crystal & case & method & remark & result \\
\hline
gas-phase reaction Ti(C5Me5)(OMe)3 + NH3 → Ti(C5Me5)(NH2)(OMe)2 + MeOH & - & CCSD(T)//PBE0-D3(BJ) & not checked against measurements & heat of reaction at 298 K (ΔH, negative if exothermic) 61.9 kJ mol⁻¹ \\
gas-phase ligand exchange Cu(acac)2 + SiH2Cl2 → Cu(acac)Cl + SiH2ClOC(CH3)(CHC(CH3)(O)) & acac: acetylacetonate & r²SCAN-D4//ωB97X-D3(BJ) & not checked against measurements & heat of reaction ΔH at 298 K 33.5 kJ mol⁻¹ \\
gas-phase reaction SiH2Cl2 + H2O → SiH2Cl(OH) + HCl & - & PBE0-D3(BJ) & - & heat of reaction at 298 K (ΔH, negative if exothermic) -2.8 kJ mol⁻¹; reaction entropy ΔS_r (298 K, 1 bar) 6 J/(mol K) \\
gas-phase reaction Al(CH3CH(CH2)CH3)I2 → AlI2 + CH3CH(CH2)CH3 & - & optB88-vdW//PBE0-D3(BJ) & not checked against measurements & ΔH_rxn at 298 K 292.9 kJ mol⁻¹ \\
protolytic elimination of CH4 from Si(CH3)4 + HCl to form SiCl(CH3)3 in the gas phase & - & ωB97M-V//ωB97X-D3(BJ) & - & heat of reaction ΔH at 298 K -114.0 kJ mol⁻¹; ΔG_rxn (100 °C, 1 bar) -116.7 kJ mol⁻¹; ΔG_rxn (200 °C, 1 bar) -117.1 kJ mol⁻¹; ΔG_rxn (300 °C, 1 bar) -117.3 kJ mol⁻¹; ΔG_rxn (400 °C, 1 bar) -117.4 kJ mol⁻¹ \\
homogeneous gas reaction AlCl3 + SiF2 → Al(SiClF2)Cl2 (bond insertion) & - & ωB97M-V//ωB97X-D3(BJ) & - & heat of reaction ΔH at 298 K -64.2 kJ mol⁻¹; ΔG_rxn (100 °C, 1 bar) -10.2 kJ mol⁻¹; ΔG_rxn (200 °C, 1 bar) 5.2 kJ mol⁻¹; ΔG_rxn (300 °C, 1 bar) 20.6 kJ mol⁻¹; ΔG_rxn (400 °C, 1 bar) 35.9 kJ mol⁻¹ \\
gas-phase reaction AlH2(dmap) → AlH(CH3N(CH3)CH2CH(CH2)O) + H2 & dmap: 1-dimethylamino-2-propoxide & r²SCAN+rVV10//PBE0-D3(BJ) & not checked against measurements & ΔH_rxn at 298 K 130.3 kJ mol⁻¹ \\
protolytic elimination of HCl from SiCl4 + N2H4 to form SiCl3NHNH2 in the gas phase & - & r²SCAN-D4//ωB97X-D3(BJ) & - & heat of reaction ΔH at 298 K 11.1 kJ mol⁻¹ \\
gas-phase reaction cyclo[CH2CH2CH2CH2CH2CH2CHCH] → cyclo[CH2CH2CH2CHCH2CH2CHCH] + H & - & ωB97M-V//PBE0-D3(BJ) & not checked against measurements & ΔH_rxn at 298 K 384.5 kJ mol⁻¹ \\
gas-phase reaction N2H4 → 2 NH2 & - & rev-vdW-DF2//PBE0-D3(BJ) & not checked against measurements & ΔH_rxn at 298 K 286.4 kJ mol⁻¹ \\
gas-phase reaction CuEt → CuH + C2H4 & - & ωB97M(2)//PBE0-D3(BJ) & not checked against measurements & heat of reaction at 298 K (ΔH, negative if exothermic) 107.5 kJ mol⁻¹ \\
the gas-phase insertion SiH2Cl2 + SiF2 → SiH2ClSiClF2 & - & PBE0-D3(BJ)//ωB97X-D3(BJ) & - & heat of reaction ΔH at 298 K -143.8 kJ mol⁻¹ \\
gas-phase reaction Al(CH3)BrCl → AlCl + CH3Br & - & RPBE//PBE0-D3(BJ) & not checked against measurements & ΔH_rxn at 298 K 250.8 kJ mol⁻¹ \\
the gas-phase reaction BH2(SiMe3) → BH + SiHMe3 & - & ωB97M(2)//PBE0-D3(BJ) & not checked against measurements & heat of reaction at 298 K (ΔH, negative if exothermic) 315.9 kJ mol⁻¹ \\
the gas-phase reaction TaCl5 + H2O → TaCl4(OH) + HCl & - & ωB97M-V//PBE0-D3(BJ) & not checked against measurements & heat of reaction at 298 K (ΔH, negative if exothermic) -10.7 kJ mol⁻¹; G(products) − G(reactants) at 298 K and 1 bar -14 kJ mol⁻¹; G(products) − G(reactants) at 500 K and 1 bar -16 kJ mol⁻¹; G(products) − G(reactants) at 700 K and 1 bar -20 kJ mol⁻¹ \\
gas-phase reaction Hacac → CH3C(O)CHCCH2 + H2O & Hacac: acetylacetone (enol) & ωB97M-V//PBE0-D3(BJ) & not checked against measurements & ΔH_rxn at 298 K 169.2 kJ mol⁻¹ \\
protolytic elimination of HCl from MoO2Cl2 + H2O2 to form MoO2(OOH)Cl in the gas phase & - & PBE0-D3(BJ)//ωB97X-D3(BJ) & the same calculation in ωB97M-V missed its lab check on transition metals' reaction enthalpies & heat of reaction ΔH at 298 K 17.1 kJ mol⁻¹ \\
gas-phase reaction W((CH3)3CN)2(N(CH3)2)2 → WH((CH3)3CN)2(N(CH3)2) + CH3NCH2 & - & optB88-vdW//PBE0-D3(BJ) & not checked against measurements & ΔH_rxn at 298 K 153.3 kJ mol⁻¹ \\
the gas-phase abstraction NbBr5 + SiCl3 → NbBr4 + SiBrCl3 & - & PW6B95-D3(BJ)//ωB97X-D3(BJ) & the same calculation in ωB97M-V missed its lab check on transition metals' reaction enthalpies & heat of reaction ΔH at 298 K -166.1 kJ mol⁻¹ \\
gas-phase reaction Nb(N(CH3)2)5 → Nb(N(CH3)2)4 + N(CH3)2 & - & ωB97M(2)//PBE0-D3(BJ) & not checked against measurements & ΔH_rxn at 298 K 232.7 kJ mol⁻¹ \\
homogeneous gas reaction NiCl2 + SiH2 → Ni(SiH2Cl)Cl (bond insertion) & - & r²SCAN-D4//ωB97X-D3(BJ) & the same calculation in ωB97M-V missed its lab check on transition metals' reaction enthalpies; a species has a lower, rearranged form; the bond is only partly broken in the product & heat of reaction ΔH at 298 K -256.3 kJ mol⁻¹ \\
the gas-phase reaction Zn(iPr-amd)(C2H5) → Zn(C2H5) + iPr-amd & iPr-amd: N,N'-diisopropylacetamidinate & r²SCAN+rVV10//PBE0-D3(BJ) & not checked against measurements & ΔH_rxn at 298 K 340.8 kJ mol⁻¹ \\
gas-phase reaction SiF3CH3 → SiF3CH2 + H & - & PBE0-D3(BJ) & not checked against measurements & ΔH_rxn at 298 K 419.7 kJ mol⁻¹; reaction entropy ΔS at T = 298 K and p = 1 bar 135 J/(mol K) \\
the gas-phase ligand exchange MoCp2Cl2 + AlH3 → MoHCp2Cl + AlH2Cl & - & PW6B95-D3(BJ)//ωB97X-D3(BJ) & not checked against measurements & heat of reaction ΔH at 298 K -112.2 kJ mol⁻¹ \\